Simulation summary

[r2SCAN meta-GGA] Si_Al substitutional defect at the Σ9 (221)[1-10] symmetric tilt GB in NiAl (CsCl type), substituting on the most compressed Al site, one solute atom per 0.74 nm² (remark: not checked against measurements): energy change on moving the solute from a substitutional site in bulk NiAl to the segregation site = 0.08 eV